Calculated properties

At the ωB97M-V//PBE0-D3(BJ) level, the gas-phase reaction Sn(NiPr2)4 → Sn(NHiPr)(NiPr2)3 + propene (remark: not checked against measurements) shows a reaction enthalpy change, ΔH_rxn (298 K) of 28.2 kJ mol⁻¹, a Gibbs energy change on reaction at 298 K and 1 bar of -35 kJ mol⁻¹, a Gibbs energy change on reaction at 500 K and 1 bar of -78 kJ mol⁻¹ and a Gibbs energy change on reaction at 700 K and 1 bar of -120 kJ mol⁻¹.
According to PBE0-D3(BJ), the gas-phase reaction CoO → Co + O (remark: not checked against measurements) has a molar enthalpy of reaction at 298 K of 359.1 kJ mol⁻¹ and a molar reaction entropy at 298 K, 1 bar of 109 J/(mol K).